DFT results

Se1 Te1 Zr1 (space group P3̄m1) | r²SCAN+rVV10 | electronic density of states near the Fermi level (within about 0.2 eV): 0.117 states/eV per atom
Au1 Mo1 Ti2 (space group Ama2) | PBEsol (remark: doubtful: the average over energy may be far from the value at the Fermi level itself, and can even change the other way) | electronic density of states near the Fermi level (within about 0.2 eV): 0.788 states/eV per atom
Au2 Pt1 Zn4 (space group R3̄m) | PBEsol | electronic density of states near the Fermi level (within about 0.2 eV): 0.219 states/eV per atom | G_VRH: 34.34 GPa | Young's modulus (Voigt–Reuss–Hill average): 94.69 GPa | C11: 188.1 GPa | C12: 121.2 GPa | C13: 87.98 GPa
IrCu2 (space group P-3m1) | vdW-DF-C09 | electronic density of states near the Fermi level (within about 0.2 eV): 0.687 states/eV per atom | mean Fermi speed: 4.342 10⁵ m/s | direction-averaged ωp: 6.764 eV | Drude plasma frequency for light polarized in the basal plane: 7.095 eV | ωp ∥ c: 6.050 eV | direction-averaged ρλ: 7.872 10⁻¹⁶ Ω m²
Fe1 Ge2 La1 Mn1 (space group I4̄m2) | LAK | electronic density of states near the Fermi level (within about 0.2 eV): 0.549 states/eV per atom | spin polarisation in the vicinity of the Fermi level: -48.26 % | maximum local spin moment: 3.781 μ_B
Cr6AlGe (space group Pm-3) | r²SCAN | electronic density of states near the Fermi level (within about 0.2 eV): 0.715 states/eV per atom
Al1 Nb2 W3 (space group P4/mmm) | PBEsol+SOC | electronic density of states near the Fermi level (within about 0.2 eV): 0.691 states/eV per atom
In1 Mo3 (space group P4/mmm) | LDA | electronic density of states near the Fermi level (within about 0.2 eV): 0.686 states/eV per atom | mean Fermi speed: 3.194 10⁵ m/s
Al4 Ti1 Y1 (space group F4̄3m), on the lattice of YScAl4 | r²SCAN+D3(BJ) | electronic density of states near the Fermi level (within about 0.2 eV): 0.468 states/eV per atom
B4 Sc1 Y1 (space group P6/mmm) | r²SCAN | electronic density of states near the Fermi level (within about 0.2 eV): 0.287 states/eV per atom | direction-averaged ωp: 5.296 eV | Drude plasma frequency for light polarized in the basal plane: 5.450 eV | ωp ∥ c: 4.973 eV | direction-averaged ρλ: 11.40 10⁻¹⁶ Ω m² | ρλ figure of merit for basal-plane transport: 10.58 10⁻¹⁶ Ω m²
Al1 Co1 Ge1 (space group P4/nmm), +2% biaxial strain in the (110) plane, other dimensions held | OFR2 | electronic density of states near the Fermi level (within about 0.2 eV): 0.372 states/eV per atom | spin polarisation in the vicinity of the Fermi level: 33.85 % | maximum local spin moment: 0.553 μ_B | strain-induced change in total energy: 10.11 meV atom⁻¹ | average of the two in-plane principal stresses (tension taken as positive): 6.210 GPa
α-Pt₂Si | rMS-RPBEl | electronic density of states near the Fermi level (within about 0.2 eV): 0.248 states/eV per atom | mean Fermi speed: 10.46 10⁵ m/s | direction-averaged ωp: 7.284 eV | Drude plasma frequency for light polarized in the basal plane: 6.035 eV | ωp ∥ c: 9.292 eV | direction-averaged ρλ: 10.79 10⁻¹⁶ Ω m²
Cu1 Ti1 Zr2 (space group P4/mmm) | LDA | electronic density of states near the Fermi level (within about 0.2 eV): 0.744 states/eV per atom | mean Fermi speed: 3.164 10⁵ m/s
Ga3PBi2 (space group P3m1) | HSE06 | electronic density of states near the Fermi level (within about 0.2 eV): 0.071 states/eV per atom
Mg1 Sc2 Ta1 (space group Cmmm) | r²SCAN+SOC | electronic density of states near the Fermi level (within about 0.2 eV): 1.027 states/eV per atom | mean Fermi speed: 2.490 10⁵ m/s
Mn1 Mo2 Pt4 V1 (space group Cmmm) | PBEsol | electronic density of states near the Fermi level (within about 0.2 eV): 0.779 states/eV per atom | spin polarisation in the vicinity of the Fermi level: 9.30 % | G_VRH: 145.5 GPa | Young's modulus (Voigt–Reuss–Hill average): 370.3 GPa | maximum local spin moment: 2.861 μ_B | VRH Poisson's ratio: 0.272
Cu2 La1 P2 (space group I4/mmm) | PBEsol | electronic density of states near the Fermi level (within about 0.2 eV): 0.332 states/eV per atom | G_VRH: 52.01 GPa | Young's modulus (Voigt–Reuss–Hill average): 134.9 GPa | C11: 220.4 GPa | C12: 50.24 GPa | C13: 85.04 GPa
Al2 Rh1 Ru3 Ti2 (space group I4̄m2) | AM05 | electronic density of states near the Fermi level (within about 0.2 eV): 0.492 states/eV per atom
Al2 Ga3 Sc1 (space group P3̄m1), on the lattice of YGa3Al2 | r²SCAN-L | electronic density of states near the Fermi level (within about 0.2 eV): 0.233 states/eV per atom
Mo1 O6 V3 (space group R3) | r²SCAN (remark: doubtful) | electronic density of states near the Fermi level (within about 0.2 eV): 0.479 states/eV per atom | spin polarisation in the vicinity of the Fermi level: 96.94 % | maximum local spin moment: 1.565 μ_B
Fe3 In1 (space group Pm3̄m) | HISS | electronic density of states near the Fermi level (within about 0.2 eV): 0.651 states/eV per atom | spin polarisation in the vicinity of the Fermi level: -64.65 % | maximum local spin moment: 3.118 μ_B
Rh1 Sn1 Zn1 (space group F4̄3m) | TPSS | electronic density of states near the Fermi level (within about 0.2 eV): 0.499 states/eV per atom | mean Fermi speed: 8.469 10⁵ m/s
C1 N1 V4 (space group C2/m), on the lattice of Ta4CN | PBEsol | electronic density of states near the Fermi level (within about 0.2 eV): 0.823 states/eV per atom | direction-averaged ωp: 2.930 eV | direction-averaged ρλ: 14.20 10⁻¹⁶ Ω m²
P4 Re1 Ta2 W1 (space group P6̄m2) | WC | electronic density of states near the Fermi level (within about 0.2 eV): 0.459 states/eV per atom
P1 Si2 Ti3 Zr3 (space group P6̄2m) | HSE06 | electronic density of states near the Fermi level (within about 0.2 eV): 0.269 states/eV per atom
Ni2Co3Pd (space group P-6m2), -1.5% biaxial strain in the (11-20) plane | PBEsol | electronic density of states near the Fermi level (within about 0.2 eV): 1.029 states/eV per atom | spin polarisation in the vicinity of the Fermi level: -69.11 % | maximum local spin moment: 1.796 μ_B | strain-induced change in total energy: 6.536 meV atom⁻¹ | average of the two in-plane principal stresses (tension taken as positive): -6.103 GPa
FeB-type MnB, -1% biaxial strain in the (100) plane | HSE06 | electronic density of states near the Fermi level (within about 0.2 eV): 0.260 states/eV per atom | spin polarisation in the vicinity of the Fermi level: -17.97 % | maximum local spin moment: 3.305 μ_B
In3 Pd2 (space group P3̄m1), +2.4% uniaxial strain along [0001], other dimensions held | r²SCAN | electronic density of states near the Fermi level (within about 0.2 eV): 0.279 states/eV per atom | uniaxial stress σ (positive in tension): 3.971 GPa
Ag2 Au1 Ba1 Pt1 (space group I4mm) | rMS-RPBEl | electronic density of states near the Fermi level (within about 0.2 eV): 0.329 states/eV per atom
Ca1 Ir1 Sn1 (space group P4/nmm), +1.5% biaxial strain in the (001) plane | HSE06 | electronic density of states near the Fermi level (within about 0.2 eV): 0.371 states/eV per atom | strain-induced change in total energy: 5.788 meV atom⁻¹ | average of the two in-plane principal stresses (tension taken as positive): 2.601 GPa
SrCuPtSn2 (space group I-4m2), on the lattice of SrCuPtGe2 | optPBE-vdW | electronic density of states near the Fermi level (within about 0.2 eV): 0.442 states/eV per atom
Hf3CB2 (space group I4/mmm) | rSCAN | electronic density of states near the Fermi level (within about 0.2 eV): 0.399 states/eV per atom